Computed values

rutile GeO2, vacant Ge site (Va_{Ge}), charge -3, spin 1/2, about C1 symmetry, nucleus: Ge with 6 O at 1.86 to 1.92 Å, 1.92 Å from the atom with the most spin by HSE06 -> nuclear quadrupole coupling constant C_Q of ⁷³Ge 13.9 MHz, η_Q 0.40, Voronoi spin population of the atom -0.008 electrons, N_s↑ − N_s↓ in the atom's PAW sphere -0.004 electrons, PAW-sphere p spin population of the atom -0.008 electrons, d-projected spin magnetization within the atom's PAW sphere -0.001 electrons